Simulation summary

Q: What does PBEsol give for orthorhombic LiMnN in Pmn2₁?
A: The mass per unit volume is 4.445 g/cm^3, the mean nearest-neighbour (NN) spacing is 1.882 Å, the lattice parameter a is 2.762 Å, the lattice parameter b is 4.705 Å, the lattice parameter c is 4.363 Å and the average Mn-site bond length (3 nearest neighbors) is 1.835 Å.